Calculated properties

We ran DFT-r2SCAN on Fe$_{3}$Ni (P4/mmm, no. 123) and found that its electric field gradient V$_{zz}$ at Ni is -1.66 ×10²¹ V/m², its η$_{Q}$(Ni) is 0.00, its magnitude of the Ni quadrupole coupling constant is 6.52 MHz and its frequency of the uppermost Ni NQR line is 3.26 MHz. When Br$_{6}$InScSr (P-31c, no. 163) is calculated with r²SCAN+rVV10, the electric field gradient V$_{zz}$ at Br is 11.8 ×10²¹ V/m², the η$_{Q}$(Br) is 0.80, the magnitude of the Br quadrupole coupling constant is 88.1 MHz and the frequency of the uppermost Br NQR line is 48.5 MHz. We ran r²SCAN+rVV10 on BiSb$_{3}$Se$_{6}$ (P2$_{1}$/m, no. 11) and found that its electric field gradient V$_{zz}$ at Bi is 12.7 ×10²¹ V/m², its η$_{Q}$(Bi) is 0.66, its magnitude of the Bi quadrupole coupling constant is 129 MHz and its frequency of the uppermost Bi NQR line is 20.8 MHz. When NaYPuCl6 (P-31c) is calculated with r²SCAN+U, the electric field gradient V$_{zz}$ at Cl is 4.72 ×10²¹ V/m², the η$_{Q}$(Cl) is 0.79, the magnitude of the Cl quadrupole coupling constant is 9.33 MHz and the frequency of the uppermost Cl NQR line is 5.12 MHz.